Relaxed structures from a DFT study of N on As's site at the As core of the 90° Shockley partial in BAs (F-43m)

They can include metastable forms and reference structures, such as a clean host or a free molecule. Learned potentials proposed many of the starting structures, and made any amorphous part.

The defect in the dipole's cell (As287B288N), relaxed in r2SCAN:
576
Lattice="16.5858 -16.6472 0.0114 18.557 16.6472 -0.0169 0 0 13.5337" pbc="T T T"
As 17.327 -14.205 0.036
B 19.244 -13.496 0.031
As 13.28 -11.452 0.023
As 19.151 -11.422 0.019
B 15.233 -10.743 0.022
B 21.071 -10.7 0.01
As 9.281 -8.692 0.017
As 15.198 -8.659 0.015
As 21.041 -8.643 0.005
B 17.156 -7.968 0.011
As 17.176 -5.889 0.008
B 7.26 -5.177 0.012
B 13.26 -5.178 0.007
B 19.138 -5.203 0.002
As 30.615 -3.184 0.044
As 7.193 -3.082 0.007
As 13.341 -3.087 0.006
As 19.221 -3.126 -0.001
B 3.219 -2.432 0.033
B 15.353 -2.414 0.004
B 26.833 -2.223 0.028
As 32.297 -0.374 0.045
As 15.576 -0.336 0.017
B 17.561 0.351 -0.003
As 17.796 2.425 0.002
As 29.997 2.359 0.029
As 6.493 2.49 0.009
As 12.067 2.559 0.02
B 25.822 3.02 0.003
B 19.786 3.114 -0.004
B 31.935 3.117 0.022
B 14.002 3.185 0.004
As 25.845 5.123 0
As 14.077 5.24 0.005
As 19.893 5.191 0
B 27.836 5.83 0.006
B 16.022 5.91 0.002
B 21.877 5.866 0.002
As 16.052 7.973 0.008
As 21.909 7.954 0.005
B 23.879 8.643 0.009
B 12.185 8.671 0.012
B 17.996 8.662 0.005
As 12.166 10.723 0.031
As 17.975 10.736 0.01
As 23.863 10.743 0.006
B 14.096 11.408 0.015
B 19.917 11.43 0.008
As 19.836 13.508 0.015
B 15.931 14.19 0.021
As 2.989 -0.34 0.075
B 30.319 0.288 0.088
B 0.989 0.353 0.051
B 6.745 0.394 0.083
B 11.606 0.573 0.293
B 9.952 0.567 0.992
B 26.303 0.105 1.114
As 9.327 2.545 1.526
As 10.305 -3.009 1.591
As 24.317 -0.461 1.593
As 26.796 2.176 1.628
B 7.367 5.979 1.641
As 14.406 -14.217 1.727
B 16.335 -13.503 1.725
As 16.234 -11.429 1.714
As 22.041 -11.391 1.693
B 12.254 -10.793 1.711
B 18.171 -10.732 1.709
As 12.234 -8.679 1.701
As 18.135 -8.658 1.702
As 23.934 -8.633 1.673
B 8.292 -7.976 1.709
B 14.208 -7.973 1.707
B 20.077 -7.961 1.697
B 25.878 -7.973 1.686
As 14.227 -5.875 1.705
As 20.094 -5.897 1.693
As 25.874 -5.935 1.689
As 8.292 -5.848 1.698
B 16.209 -5.194 1.701
B 22.042 -5.218 1.685
B 27.778 -5.197 1.711
B 10.28 -5.131 1.65
As 22.11 -3.157 1.682
As 4.246 -3.107 1.725
As 16.294 -3.111 1.703
As 27.753 -3.113 1.736
B 24.056 -2.513 1.676
B 29.689 -2.478 1.742
B 6.204 -2.368 1.733
B 12.385 -2.354 1.68
B 18.283 -2.427 1.692
As 18.488 -0.351 1.685
B 20.491 0.335 1.655
B 33.233 0.346 1.722
B 14.695 0.368 1.721
As 14.902 2.447 1.697
As 20.75 2.405 1.679
As 3.641 2.456 1.715
B 28.885 2.956 1.69
B 16.865 3.127 1.694
B 22.788 3.059 1.676
B 5.522 3.198 1.691
B 11.18 3.311 1.681
As 28.83 5.096 1.696
As 16.967 5.202 1.694
As 22.864 5.152 1.688
As 11.204 5.319 1.688
B 24.867 5.812 1.704
B 18.93 5.889 1.692
B 13.141 5.951 1.692
As 24.882 7.937 1.701
As 13.153 7.995 1.699
As 18.968 7.968 1.696
B 15.09 8.67 1.698
B 20.928 8.657 1.696
As 15.066 10.728 1.705
As 20.912 10.743 1.7
B 16.995 11.426 1.702
B 22.868 11.449 1.7
As 16.914 13.496 1.708
B 18.834 14.201 1.705
As 18.617 16.292 1.714
As 29.377 -0.446 1.783
As 12.73 -0.279 1.765
B 3.966 0.374 1.777
As 6.033 -0.269 1.871
As 9.847 -0.235 3.026
B 8.353 3.282 3.249
B 9.404 -2.301 3.291
As 21.408 -0.375 3.334
B 23.396 0.271 3.297
As 8.331 5.308 3.311
As 17.331 -14.204 3.418
B 19.245 -13.492 3.414
As 13.284 -11.45 3.404
As 19.15 -11.423 3.401
B 15.237 -10.743 3.403
B 21.073 -10.717 3.391
As 9.28 -8.701 3.396
As 15.202 -8.659 3.397
As 21.038 -8.658 3.387
B 11.248 -7.964 3.387
B 17.159 -7.968 3.393
B 22.971 -7.97 3.371
As 17.18 -5.889 3.39
As 22.977 -5.929 3.377
As 11.256 -5.841 3.369
B 24.918 -5.292 3.38
B 13.249 -5.163 3.396
B 19.142 -5.201 3.384
B 7.311 -5.118 3.399
As 24.944 -3.27 3.381
As 30.632 -3.184 3.416
As 13.309 -3.063 3.404
As 19.229 -3.126 3.38
As 7.299 -2.978 3.396
B 3.204 -2.436 3.41
B 15.338 -2.406 3.399
B 21.194 -2.447 3.369
As 32.335 -0.367 3.417
As 2.974 -0.342 3.426
As 15.557 -0.33 3.434
B 30.368 0.303 3.399
B 0.998 0.355 3.413
B 11.789 0.399 3.44
B 17.567 0.352 3.399
As 23.749 2.323 3.376
As 17.802 2.427 3.385
As 29.986 2.366 3.395
As 12.029 2.488 3.368
As 6.47 2.558 3.397
B 25.859 2.867 3.395
B 13.977 3.15 3.385
B 19.795 3.111 3.373
B 31.933 3.12 3.394
As 25.868 5.051 3.391
As 14.063 5.221 3.383
As 19.899 5.192 3.379
B 27.844 5.813 3.389
B 16.014 5.897 3.384
B 21.886 5.867 3.377
B 10.252 5.984 3.37
As 10.25 8.014 3.377
As 16.047 7.964 3.387
As 21.919 7.963 3.383
B 12.187 8.684 3.381
B 17.992 8.656 3.388
B 23.896 8.66 3.386
As 12.17 10.736 3.389
As 17.972 10.731 3.392
As 23.89 10.775 3.386
B 14.103 11.41 3.401
B 19.913 11.425 3.391
As 19.829 13.503 3.394
B 15.946 14.192 3.402
B 26.835 -2.546 3.51
B 6.922 0.562 3.695
As 26.582 -0.533 3.762
B 8.568 0.556 4.402
As 24.305 -0.554 4.929
As 9.192 2.526 4.926
As 10.292 -3.009 5.04
B 20.503 0.339 5.04
B 7.372 5.962 5.028
As 14.4 -14.221 5.111
B 16.331 -13.507 5.11
As 16.231 -11.432 5.099
As 22.037 -11.385 5.092
B 12.28 -10.757 5.094
B 18.169 -10.735 5.094
As 12.25 -8.66 5.081
As 18.132 -8.661 5.087
As 23.936 -8.643 5.06
B 8.291 -7.983 5.087
B 14.217 -7.963 5.086
B 20.072 -7.969 5.079
B 25.875 -7.973 5.08
As 8.291 -5.856 5.086
As 14.236 -5.873 5.082
As 20.088 -5.906 5.076
As 25.875 -5.941 5.085
B 27.813 -5.285 5.118
B 16.216 -5.193 5.08
B 22.031 -5.233 5.068
B 10.273 -5.132 5.066
As 27.802 -3.257 5.145
As 22.093 -3.182 5.064
As 4.225 -3.126 5.094
As 16.305 -3.113 5.08
B 24.03 -2.561 5.058
B 29.674 -2.5 5.108
B 6.163 -2.372 5.087
B 18.293 -2.425 5.071
B 12.336 -2.348 5.117
As 18.512 -0.35 5.072
As 29.526 -0.407 5.102
B 33.27 0.345 5.102
B 3.846 0.37 5.135
B 14.578 0.375 5.138
As 27.005 2.304 5.148
As 14.886 2.448 5.085
As 20.748 2.41 5.062
As 3.636 2.461 5.098
B 16.86 3.124 5.074
B 22.773 3.073 5.053
B 28.963 3.071 5.099
B 5.525 3.215 5.094
B 11.13 3.185 5.054
As 11.176 5.247 5.057
As 16.965 5.201 5.076
As 22.86 5.158 5.066
As 28.88 5.158 5.085
B 24.863 5.81 5.07
B 13.119 5.92 5.07
B 18.931 5.885 5.072
As 24.882 7.934 5.071
As 13.141 7.977 5.074
As 18.967 7.964 5.077
B 15.086 8.65 5.078
B 20.928 8.65 5.076
As 15.068 10.705 5.082
As 20.908 10.735 5.08
B 16.995 11.419 5.085
B 22.862 11.436 5.078
As 16.923 13.492 5.089
B 18.845 14.199 5.091
As 18.655 16.295 5.099
As 5.799 -0.288 5.179
As 12.499 -0.256 5.237
B 27.57 0.272 5.339
As 8.675 -0.267 6.407
B 9.139 -2.332 6.666
As 21.436 -0.375 6.715
B 23.474 0.291 6.673
As 23.758 2.358 6.728
B 8.349 3.259 6.66
As 8.322 5.288 6.715
B 10.251 5.954 6.747
As 17.329 -14.206 6.807
B 19.244 -13.497 6.8
As 13.283 -11.448 6.791
As 19.151 -11.423 6.787
B 15.236 -10.741 6.791
B 21.07 -10.702 6.778
As 9.282 -8.691 6.783
As 15.2 -8.657 6.782
As 21.039 -8.646 6.772
B 11.253 -7.97 6.77
B 17.158 -7.967 6.778
B 22.977 -7.959 6.754
As 11.27 -5.86 6.751
As 17.178 -5.887 6.775
As 22.987 -5.911 6.76
B 24.933 -5.254 6.776
B 7.261 -5.179 6.777
B 13.26 -5.177 6.773
B 19.14 -5.201 6.768
As 24.969 -3.205 6.779
As 30.642 -3.219 6.783
As 7.192 -3.083 6.773
As 13.341 -3.087 6.772
As 19.226 -3.124 6.765
B 3.22 -2.433 6.802
B 15.353 -2.413 6.769
B 21.196 -2.446 6.752
As 32.365 -0.375 6.79
As 15.579 -0.336 6.779
B 30.422 0.293 6.781
B 1 0.353 6.832
B 17.567 0.352 6.754
As 17.799 2.426 6.763
As 29.998 2.364 6.801
As 6.492 2.488 6.777
As 12.066 2.56 6.785
B 25.833 2.998 6.776
B 19.792 3.112 6.755
B 31.939 3.12 6.794
B 14.001 3.188 6.768
As 25.853 5.112 6.768
As 14.075 5.244 6.769
As 19.895 5.189 6.763
B 27.841 5.831 6.77
B 16.021 5.909 6.768
B 21.881 5.862 6.761
As 10.25 7.986 6.753
As 16.051 7.971 6.773
As 21.911 7.95 6.767
B 12.192 8.648 6.776
B 23.883 8.632 6.769
B 17.996 8.661 6.771
As 12.181 10.685 6.792
As 17.975 10.733 6.777
As 23.864 10.737 6.769
B 14.107 11.379 6.772
B 19.917 11.429 6.776
As 19.838 13.507 6.784
B 15.946 14.179 6.782
B 26.913 -2.583 6.863
As 2.995 -0.34 6.851
B 6.743 0.393 6.851
B 11.605 0.573 7.058
As 27.23 -0.594 7.17
B 9.951 0.566 7.758
As 9.328 2.543 8.293
As 23.93 -8.646 8.44
B 10.28 -5.13 8.417
As 22.11 -3.15 8.449
As 10.305 -3.009 8.357
B 12.385 -2.353 8.446
As 29.479 -0.559 8.376
As 18.479 -0.35 8.447
As 24.234 -0.41 8.422
B 20.476 0.338 8.415
As 20.745 2.408 8.443
B 22.782 3.068 8.44
B 11.18 3.31 8.447
B 7.364 5.97 8.408
As 14.401 -14.221 8.5
B 16.332 -13.507 8.496
As 16.232 -11.432 8.482
As 22.039 -11.396 8.461
B 12.252 -10.791 8.48
B 18.169 -10.733 8.477
As 12.233 -8.678 8.469
As 18.133 -8.659 8.469
B 8.292 -7.975 8.476
B 14.207 -7.973 8.474
B 20.076 -7.962 8.464
B 25.874 -7.998 8.456
As 25.871 -5.97 8.463
As 14.227 -5.876 8.471
As 20.093 -5.896 8.46
As 8.292 -5.847 8.465
B 27.803 -5.317 8.514
B 16.208 -5.195 8.467
B 22.042 -5.217 8.452
As 4.245 -3.11 8.493
As 16.292 -3.111 8.468
B 29.702 -2.585 8.487
B 24.062 -2.494 8.461
B 6.204 -2.37 8.501
B 18.279 -2.426 8.455
As 12.731 -0.279 8.529
B 33.219 0.34 8.5
B 14.696 0.369 8.484
As 26.735 2.302 8.525
As 14.902 2.449 8.461
As 3.641 2.453 8.484
B 28.868 2.967 8.482
B 16.866 3.128 8.458
B 5.521 3.194 8.459
As 28.825 5.106 8.466
As 16.967 5.203 8.459
As 22.861 5.157 8.453
As 11.204 5.316 8.456
B 24.864 5.814 8.473
B 13.142 5.947 8.463
B 18.931 5.889 8.456
As 24.881 7.938 8.466
As 13.155 7.988 8.473
As 18.967 7.967 8.462
B 15.091 8.663 8.467
B 20.929 8.655 8.46
As 15.068 10.719 8.475
As 20.912 10.741 8.467
B 16.994 11.421 8.471
B 22.868 11.447 8.464
As 16.916 13.49 8.477
B 18.832 14.197 8.476
As 18.612 16.289 8.495
As 27.796 -3.295 8.551
As 6.033 -0.27 8.641
B 3.967 0.373 8.551
B 26.192 0.277 8.672
As 9.848 -0.235 9.793
B 8.354 3.279 10.016
B 22.967 -7.979 10.138
As 22.968 -5.939 10.143
As 11.255 -5.84 10.137
B 24.909 -5.313 10.146
As 24.921 -3.296 10.146
As 19.216 -3.129 10.144
B 21.175 -2.446 10.134
B 9.405 -2.301 10.058
As 21.345 -0.371 10.117
B 23.297 0.297 10.082
As 17.798 2.427 10.15
As 12.029 2.488 10.136
B 19.79 3.113 10.139
As 19.896 5.193 10.146
As 8.33 5.303 10.08
B 21.882 5.872 10.144
B 10.252 5.976 10.14
As 21.917 7.965 10.15
As 17.329 -14.207 10.187
B 19.243 -13.495 10.182
As 13.272 -11.461 10.173
As 19.148 -11.426 10.169
B 15.228 -10.751 10.171
B 21.07 -10.721 10.159
As 9.277 -8.696 10.166
As 15.197 -8.665 10.164
As 21.035 -8.663 10.154
B 11.246 -7.963 10.155
B 17.155 -7.972 10.16
As 17.176 -5.893 10.156
B 13.248 -5.163 10.163
B 19.136 -5.203 10.15
B 7.311 -5.118 10.166
As 30.632 -3.201 10.202
As 13.308 -3.063 10.171
As 7.3 -2.979 10.163
B 26.819 -2.59 10.235
B 3.201 -2.438 10.179
B 15.336 -2.406 10.164
As 32.248 -0.385 10.167
As 2.968 -0.344 10.199
As 15.553 -0.329 10.199
B 30.185 0.289 10.182
B 0.987 0.352 10.188
B 11.791 0.399 10.206
B 17.56 0.353 10.164
As 23.71 2.352 10.161
As 29.947 2.363 10.17
As 6.471 2.556 10.165
B 25.81 2.969 10.238
B 13.978 3.149 10.153
B 31.914 3.103 10.164
As 25.843 5.101 10.196
As 14.064 5.219 10.153
B 27.834 5.82 10.165
B 16.014 5.896 10.153
As 10.25 8.002 10.15
As 16.046 7.964 10.158
B 12.19 8.661 10.171
B 17.992 8.656 10.156
B 23.893 8.664 10.152
As 12.176 10.702 10.197
As 17.97 10.73 10.162
As 23.889 10.777 10.152
B 14.099 11.394 10.175
B 19.911 11.424 10.159
As 19.826 13.501 10.164
B 15.933 14.182 10.169
As 26.512 -0.591 10.529
B 6.924 0.561 10.463
B 8.57 0.555 11.169
As 24.212 -0.564 11.667
As 9.193 2.525 11.695
As 12.243 -8.668 11.848
As 23.935 -8.644 11.827
B 20.069 -7.972 11.845
B 25.874 -7.974 11.847
As 14.232 -5.877 11.849
As 20.081 -5.91 11.843
B 16.212 -5.196 11.847
B 22.023 -5.238 11.832
B 10.274 -5.131 11.833
As 22.069 -3.189 11.825
As 16.301 -3.115 11.847
As 10.292 -3.008 11.807
B 23.999 -2.574 11.812
B 18.287 -2.427 11.84
As 18.49 -0.35 11.845
B 20.467 0.342 11.821
As 20.73 2.414 11.836
B 16.86 3.123 11.842
B 22.747 3.088 11.834
B 11.131 3.183 11.823
As 11.177 5.246 11.828
As 16.965 5.201 11.844
As 22.849 5.172 11.841
B 13.121 5.915 11.846
B 18.93 5.885 11.841
B 7.372 5.961 11.795
As 18.966 7.964 11.846
As 24.873 7.955 11.847
B 20.927 8.65 11.845
As 20.908 10.735 11.848
B 22.861 11.436 11.845
As 14.386 -14.225 11.877
B 16.324 -13.513 11.874
As 16.226 -11.437 11.865
As 22.037 -11.386 11.858
B 12.266 -10.771 11.862
B 18.165 -10.739 11.86
As 18.128 -8.665 11.854
B 8.289 -7.977 11.858
B 14.212 -7.969 11.853
As 8.291 -5.853 11.854
As 25.869 -5.942 11.854
B 27.788 -5.248 11.901
As 27.764 -3.193 11.933
As 4.225 -3.126 11.86
B 29.658 -2.5 11.885
B 6.163 -2.372 11.854
B 12.337 -2.348 11.884
As 29.402 -0.435 11.946
As 5.8 -0.288 11.945
B 33.191 0.338 11.869
B 3.847 0.37 11.9
B 14.578 0.374 11.907
As 14.887 2.446 11.853
As 3.637 2.46 11.864
B 28.926 3.038 11.88
B 5.525 3.215 11.861
As 28.859 5.139 11.855
B 24.847 5.849 11.856
As 13.142 7.971 11.857
B 15.084 8.653 11.851
As 15.064 10.712 11.862
B 16.991 11.423 11.855
As 16.912 13.497 11.864
B 18.834 14.199 11.858
As 18.613 16.29 11.86
As 12.499 -0.256 12.005
As 26.954 2.252 11.952
B 27.383 0.085 12.285
As 8.676 -0.266 13.174
B 9.14 -2.332 13.434
B 23.455 0.284 13.433
B 8.35 3.261 13.427
B 11.252 -7.972 13.537
B 22.979 -7.951 13.52
As 11.27 -5.861 13.518
As 22.99 -5.899 13.525
B 24.938 -5.23 13.532
As 24.97 -3.173 13.519
B 21.19 -2.45 13.52
N 26.814 -0.641 13.514
As 21.422 -0.379 13.478
As 23.747 2.358 13.494
As 8.322 5.291 13.482
B 10.251 5.959 13.515
As 10.25 7.995 13.522
